First-principles data

silver aluminum gallium sulfide Ag₂AlGaS₄ [I4̄], neutral Ga-site vacancy (VGa), relative to the pure elements, supercell of 32 atoms; DFT-LDA (remark: doubtful: it includes the strain energy of another functional's geometry); formation energy: 4.70 eV
hafnium zirconium oxide HfZr₃O₈ [Pmm2], neutral O-site vacancy (VO) (site 6 of 6), relative to the pure elements, supercell of 24 atoms; RPBE (remark: doubtful: it includes the strain energy of another functional's geometry); formation energy: 5.40 eV